Simulation summary

According to r²SCAN, an O atom (neighbours Ga at 1.83 Å (which has 4 O), In at 2.15 Å (4 O), In at 2.22 Å (6 O), In at 2.31 Å (5 O); 2.43 Å from the defect) at an O vacancy (charge +1; the missing O was bonded to 2 In, 1 Ga and 1 Zn; nearest metals In at 1.9 Å, Zn at 2.3 Å, In at 2.8 Å, Ga at 3.3 Å and Ga at 3.4 Å) in amorphous phase of InGaZnO₄ (270 K/ps quench) (remark: a learned potential made the glass; it may ionize in a larger cell; this form is never the stable one in HSE06) has a N_s↑ − N_s↓ in the atom's PAW sphere of 0.010 electrons and a n_p↑ − n_p↓ within the atomic PAW sphere of 0.066 electrons. According to transition-state theory on r2SCAN+rVV10, a single Co adatom on bare α-quartz SiO2(0001), closed by siloxane bridges (remark: this method missed its lab check on barriers; a lower route may have been missed; the saddle is unconfirmed; only a scale, as the barrier is under 3 kT) has a k_hop,2 per path, second-easiest direction (T = 400 °C) of 2.6e+11 s⁻¹.